Calculated properties

Compound & Space group & Case & Theory & Result \\
\hline
V2PdCu & P4/mmm & +1.5% shear strain between [001] and [110] & r2SCAN meta-GGA & mean distance to the nearest neighbour 2.568 Å; shortest distance from V to its first shell of neighbours 2.568 Å; longest distance from V to its first shell of neighbours 2.705 Å \\
C$_5$H$_5$NSe$_3$ & P$\bar{1}$ & on the lattice of C5H5NTe3 & rVV10 & mean distance to the nearest neighbour 1.341 Å; mean distance from the Se site to its first shell of neighbours 1.765 Å \\
D019 MoCo$_3$ & - & +1% biaxial strain in the (0001) plane, other dimensions held & DFT (PBEsol) & mean distance to the nearest neighbour 2.481 Å; shortest distance from Mo to its first shell of neighbours 2.519 Å; longest distance from Mo to its first shell of neighbours 2.545 Å \\
Re$_3$VS$_4$Te$_4$ & R3m & on the lattice of Re3SnS4Te4 & r2SCAN meta-GGA & mean distance to the nearest neighbour 2.467 Å; mean distance from the V site to its 6 nearest neighbours 2.507 Å \\
Ca3MgMo4O16 & C2 & +3% shear strain between [001] and [010] & r2SCAN meta-GGA & mean distance to the nearest neighbour 1.886 Å; shortest distance from Mo to its first shell of neighbours 1.754 Å \\
γ-trititanium pentoxide & - & +4.5% shear strain between [010] and [100] & r2SCAN meta-GGA & mean distance to the nearest neighbour 1.944 Å; shortest distance from O to its first shell of neighbours 1.883 Å; longest distance from O to its first shell of neighbours 2.197 Å \\
W$_2$Au$_{10}$Zn$_3$Pd & Amm2 & -1.5% biaxial strain in the (001) plane, other dimensions held & r2SCAN meta-GGA & mean distance to the nearest neighbour 2.747 Å; shortest distance from Au to its first shell of neighbours 2.731 Å; longest distance from Au to its first shell of neighbours 2.982 Å \\
Zr8Cu2FeNi & P422 & +3.6% shear strain between [001] and [110] & r2SCAN meta-GGA & mean distance to the nearest neighbour 2.697 Å; shortest distance from Zr to its first shell of neighbours 2.701 Å; longest distance from Zr to its first shell of neighbours 3.486 Å \\